First-principles data

[PBEsol+DMFT] orthorhombic OsRuAl4 in Pmc21, no. 26: calculated E_gap = 0.00 eV
[HSE12s] CaO3, (010) film, about 9 Å thick: ionization potential = 6.55 eV
[r²SCAN+rVV10] monoclinic Hf4Se5Te3 in Pm, no. 6 (remark: doubtful: the gap is so narrow that the bands may be crossed or inverted): calculated E_gap = 0.07 eV
[BEEF-vdW] orthorhombic CsRu2AsP in Cmcm, no. 63: ΔEf = -0.51 eV/atom
[PBEsol] tetragonal Mg2IrSi2 in P4/mbm, no. 127, neutral interstitial Ir, 40-atom simulation cell, with respect to the elemental phases: ΔEf = -0.20 eV
[BLYP] cubic Zr12Ag2ZnGa in Fm-3, no. 202: density of states N(E) averaged over approximately EF ± 0.4 eV = 1.032 states/eV per atom
[HISS] cubic AuZnGe in F-43m, no. 216: density of states N(E) averaged over approximately EF ± 0.4 eV = 0.232 states/eV per atom
[HISS] ε-TaN in P-62m, no. 189, Pd dopant on a Ta site (3-fold site), 1/18 substitution: density of states N(E) averaged over approximately EF ± 0.4 eV = 0.152 states/eV per atom
[HSE12] trigonal SrZnBiH in P3m1, no. 156, (11-20) slab, 9.0 Å thick film: calculated Eg^dir = 2.195 eV
[HSE06] monoclinic KICl2 in C2/c, no. 15, neutral I vacancy, 32-atom supercell (remark: doubtful): net magnetic moment of the simulation cell (spin only) = 1 μ_B
[PET-OMat-S (machine-learned potential)] KGeNO in Pca21, (100) surface, 5.7 Å film: E_surf = 0.73 J/m^2
[SCAN+rVV10] orthorhombic ScTi3 in Pmmn, no. 59, neutral Sc antisite on the Ti site (site 1 of 2), 32-atom supercell: density of states N(E) averaged over approximately EF ± 0.4 eV = 1.161 states/eV per atom